| Formula | Symmetry | Case | Method | Remark | Result |
|---|---|---|---|---|---|
| Co$_{5}$Ni$_{3}$ | Cmmm | - | DFT (PBEsol) | - | enthalpy of formation 0.0 eV atom⁻¹ |
| CdPb$_{3}$SSe$_{3}$ | P4mm | +1% biaxial strain in the (001) plane | vdW-DF2 | - | strain energy per atom 1.699 meV atom⁻¹; average in-plane stress (σ$_{xx}$ + σ$_{yy}$)/2 (tensile > 0) 0.918 GPa |
| Al$_{2}$GeO$_{6}$Zn | P$\bar{6}$m2 | - | MS2 | - | N(E) within ~0.2 eV of E$_{F}$ 0.073 states/eV per atom |
| AgFe$_{2}$S$_{4}$ | Fd$\bar{3}$m | - | SevenNet-0 (machine-learned potential) | not the ground state | enthalpy of formation -0.3 eV atom⁻¹ |